{"formula": "tetragonal MgCdTe2 (magnesium cadmium telluride)", "sg": "P-4m2", "xc": "hybrid DFT (HSE06)", "calculated direct band gap [eV]": 2.29, "crystallographic density Dx [g cm⁻³]": 4.70, "energy relative to competing phases [meV atom⁻¹]": 3}
{"formula": "orthorhombic BiBrO2Sr", "sg": "Cmcm", "xc": "rev-vdW-DF2", "calculated direct band gap [eV]": 3.43}
{"formula": "tetragonal SrPrCoO4 (strontium praseodymium cobalt oxide)", "sg": "I4mm", "xc": "hybrid DFT (HSE06)", "remark": "4f levels left out", "calculated direct band gap [eV]": 3.00}
{"formula": "hexagonal La2O2S", "sg": "P-3m1", "xc": "r²SCAN+rVV10", "calculated direct band gap [eV]": 3.54}
{"formula": "tetragonal MgAl2SnN4 (magnesium aluminum tin nitride)", "sg": "I-42m", "xc": "hybrid DFT (HSE06)", "calculated direct band gap [eV]": 3.37}
{"formula": "monoclinic Pb3TiO5 (lead titanium oxide)", "sg": "P21", "xc": "r²SCANh", "calculated direct band gap [eV]": 3.86, "calculated band-gap energy (incl. SOC) [eV]": 3.44, "crystallographic density Dx [g cm⁻³]": 7.68, "energy relative to competing phases [meV atom⁻¹]": 33}
{"formula": "CaV3O8", "sg": "P-1", "xc": "r²SCAN+U", "calculated direct band gap [eV]": 1.11}
{"formula": "tetragonal AsIn2P", "sg": "P-4m2", "xc": "hybrid DFT (HSE06)", "calculated direct band gap [eV]": 0.89, "calculated band-gap energy (incl. SOC) [eV]": 0.80}